* HfCr2CN2 [No. 139]: SevenNet-l3i5 (machine-learned potential) (remark: not the ground state) frequency of the lowest Γ-point optical mode (negative values denote imaginary frequencies) 112.9 cm^-1